Calculated properties

formula & space group & functional & result \\
\hline
CaSc$_{2}$SiN$_{4}$ & Cmcm, no. 63 & r2SCAN meta-GGA & EFG V$_{zz}$ (Ca) -1.33 ×10²¹ V/m²; EFG asymmetry (Ca) 0.36; magnitude of the Ca quadrupole coupling constant 1.31 MHz; highest-frequency Ca NQR line 0.278 MHz; EFG V$_{zz}$ (Sc) 2.79 ×10²¹ V/m²; EFG asymmetry (Sc) 0.25 \\
NiSbAs & Pmn2$_{1}$, no. 31 & r2SCAN meta-GGA & elastic stiffness C44 77.7 GPa; elastic stiffness C55 70.9 GPa; elastic stiffness C66 45.8 GPa \\